Calculated properties

orthorhombic Gd2In5 (Cmmm) | r2SCAN meta-GGA | largest local moment 7.26 μ_B | net magnetization 0.00 T | absolute spin polarisation at the Fermi level 0.00 % | lowest energy among non-FM spin configurations, referenced to FM -23 meV per magnetic atom